Simulation summary

hexagonal tantalum diphosphide in P6/mmm by r²SCAN → resistivity times mean free path, ρλ (in the basal plane) 6.227 10⁻¹⁶ Ω m², resistivity times mean free path, ρλ (along c) 4.534 10⁻¹⁶ Ω m²
trigonal HfWC₂ in P-3m1 by PBEsol → resistivity times mean free path, ρλ (in the basal plane) 13.56 10⁻¹⁶ Ω m², resistivity times mean free path, ρλ (along c) 11.39 10⁻¹⁶ Ω m²
β-elemental tin, external pressure of 4 GPa by r²SCAN → resistivity times mean free path, ρλ (in the basal plane) 8.041 10⁻¹⁶ Ω m², resistivity times mean free path, ρλ (along c) 9.092 10⁻¹⁶ Ω m²
PtRh in I41/amd by PBEsol → resistivity times mean free path, ρλ (in the basal plane) 3.621 10⁻¹⁶ Ω m², resistivity times mean free path, ρλ (along c) 4.361 10⁻¹⁶ Ω m²
TaWMo in P3m1 by r²SCAN → resistivity times mean free path, ρλ (in the basal plane) 9.468 10⁻¹⁶ Ω m², resistivity times mean free path, ρλ (along c) 8.344 10⁻¹⁶ Ω m²
D022 titanium trialuminide, [001] axis strained uniaxially by +1.6% by PBEsol → resistivity times mean free path, ρλ (in the basal plane) 14.03 10⁻¹⁶ Ω m², resistivity times mean free path, ρλ (along c) 15.74 10⁻¹⁶ Ω m², energy relative to the unstrained cell 2.547 meV/atom, uniaxial stress, positive in tension 3.420 GPa
trigonal PdCuSnSb in P3m1 by r²SCAN → resistivity times mean free path, ρλ (in the basal plane) 9.643 10⁻¹⁶ Ω m², resistivity times mean free path, ρλ (along c) 13.28 10⁻¹⁶ Ω m²
trigonal RuIrAgTi in P3m1 by PBEsol → resistivity times mean free path, ρλ (in the basal plane) 6.560 10⁻¹⁶ Ω m², resistivity times mean free path, ρλ (along c) 13.53 10⁻¹⁶ Ω m²
rhombohedral calcium subnitride in R-3m, (0001) plane strained biaxially by -0.75% by revPBE → resistivity times mean free path, ρλ (in the basal plane) 22.26 10⁻¹⁶ Ω m², resistivity times mean free path, ρλ (along c) 298.6 10⁻¹⁶ Ω m², energy relative to the unstrained cell 1.104 meV/atom, mean in-plane stress, positive in tension -0.998 GPa
hexagonal close-packed metallic lithium, uniaxially strained by +3% along [0001], zero transverse strain by r²SCAN → resistivity times mean free path, ρλ (in the basal plane) 9.620 10⁻¹⁶ Ω m², resistivity times mean free path, ρλ (along c) 10.90 10⁻¹⁶ Ω m²
iridium, (001) plane strained biaxially by -1.5% by optB86b-vdW → resistivity times mean free path, ρλ (in the basal plane) 3.751 10⁻¹⁶ Ω m², resistivity times mean free path, ρλ (along c) 3.477 10⁻¹⁶ Ω m², energy relative to the unstrained cell 14.33 meV/atom, mean in-plane stress, positive in tension -10.81 GPa
trigonal RuAgRh₂ in P3m1, using the RuAgCu₂ cell parameters by PBEsol → resistivity times mean free path, ρλ (in the basal plane) 5.132 10⁻¹⁶ Ω m², resistivity times mean free path, ρλ (along c) 8.787 10⁻¹⁶ Ω m²